Simulation summary

Crystal; System; Functional; Bond length from Zn to the ligand's sulfuryl O [Å]; Bond length R(Zn–OH) [angstrom]; Minimum Zn–O(H2O) bond distance [angstrom]; Maximum Zn–O distance to coordinated water [angstrom]
[Zn(SO₄)(OH)(H₂O)₄]⁻ dissolved in water; "octahedral, singlet, ligand bound by 1 sulfuryl O; ligand, in any protonation state: sulfate"; B3LYP-D4/C-PCM with no outer waters; 2.105; 1.956; 2.208; 2.235